Calculated properties

formula	case	method	remark	result
gaseous Hf(NMe2)3(OSiH3)	name: tris(dimethylamido)(siloxo)hafnium	PBE0-D3(BJ)//ωB97X-D3(BJ)	not checked against measurements; the ion is at best metastable	AEA -0.54 eV; vertical photodetachment energy of the anion 0.83 eV
gaseous NbH(OiPr)2	name: hydridodiisopropoxoniobium	ωB97M-V//ωB97X-D3(BJ)	not checked against measurements; a ground state's spin is unsure	AEA 0.18 eV
gaseous SiCpF2	name: (cyclopentadienyl)difluorosilicon	CCSD(T)//ωB97X-D3(BJ)	not checked against measurements	AEA 2.22 eV; vertical photodetachment energy of the anion 3.07 eV
gaseous BMe2(PMe3)	name: dimethyl(trimethylphosphine)boron	ωB97M-V//ωB97X-D3(BJ)	not checked against measurements; the ion is at best metastable	AEA -0.31 eV
gaseous CF3CHFCF3	name: 1,1,1,2,3,3,3-heptafluoropropane	CCSD(T)//ωB97X-D3(BJ)	not checked against measurements	adiabatic electron affinity (anion strongly elongated) 0.01 eV; anion vertical detachment energy (anion greatly stretched) 2.99 eV